Calculated properties

Within TASK, an As dangling-bond defect (two As–Ga back bonds, one As–In) after F addition, in the interfacial region of Al2O3 on In0.5Ga0.5As(110) (1.0 Å deep in In0.5Ga0.5As from interface 2, the bottom (110) face of In0.5Ga0.5As in contact with Al2O3) (remark: one site in one model; shallow levels aren't counted; a lower structure may be missing; the passivant also bonds to other atoms; the passivant doesn't stay bonded at the defect; the defect moves or rebonds away from this site) is found to have a stable charge state at the VBM of In0.5Ga0.5As of 0.00 e and a stable charge state at the CBM of In0.5Ga0.5As of -2 e.